Computed values

1. an O vacancy holding one H in amorphous In-Sn oxide (In:Sn = 5:1): DD-PBE0 (remark: a learned potential made the glass; not checked against measurements) standard deviation over sites of the reaction energy per H of filling the vacancy from H2 gas (charge 0 when empty and +1 when filled, Fermi level at the conduction band minimum) 0.88 eV, standard deviation over sites of the reaction energy per H of filling the vacancy from H2 gas (charge +2 when empty and +1 when filled, Fermi level at the conduction band minimum) 0.43 eV
2. an O vacancy holding one H in amorphous In-Si oxide (In:Si = 14:1): DD-PBE0 (remark: a learned potential made the glass; not checked against measurements) standard deviation over sites of the reaction energy per H of filling the vacancy from H2 gas (charge +2 when empty and +1 when filled, Fermi level at the conduction band minimum) 0.26 eV
3. substitutional hydrogen on an oxygen site, H_O, in amorphous gallium tin zinc oxide (Ga:Sn:Zn = 1:2:4): hybrid DFT (HSE06) (remark: a learned potential made the glass; not checked against measurements) standard deviation over sites of the reaction energy per H of filling the vacancy from H2 gas (charge 0 when empty and +1 when filled, Fermi level at the conduction band minimum) 0.32 eV, standard deviation over sites of the reaction energy per H of filling the vacancy from H2 gas (charge +2 when empty and +1 when filled, Fermi level at the conduction band minimum) 0.37 eV